| Crystal | Symmetry | System | Method | Result | expt. |
|---|---|---|---|---|---|
| rhombohedral Mg$_{2}$AlNbO$_{6}$ | R3 | R3 chemical order, 23% hetero-pairs | PBE | density 4.201 g/cm³; mean distance to the nearest neighbour 1.941 Å; lattice constant a 5.101 Å; lattice constant c 27.84 Å | - |
| cubic iron(II,III) sulfide | Fd-3m | - | PBEsol | density 4.898 g/cm³; mean distance to the nearest neighbour 2.145 Å; lattice constant a 9.292 Å; mean distance from the S site to its 4 nearest neighbours 2.231 Å | Fe3S4 (greigite, Fd-3m): density = 4.079 g/cm³ (calculated from X-ray cell) |